With GGA-PBEsol, we obtain for RbGeAs [P3m1] (at the lattice parameters of KGeAs) a computed minimum direct energy gap of 0.380 eV.

Calculations on HgCdMgSe₃ [Cm] with PBEsol+D3(BJ) yield a mh* (harmonic average over directions) of 0.171 mₑ.

Calculations on AgTi [P-6m2] with WC yield a computed energy band gap of 0.00 eV.

Calculations on ZnPt2In [Pmm2] (on the lattice of MgPt2In) with BEEF-vdW yield a DOS near EF (about ±0.2 eV) of 0.322 states/eV per atom and a mean Fermi velocity ⟨vF⟩ of 9.488 10⁵ m/s.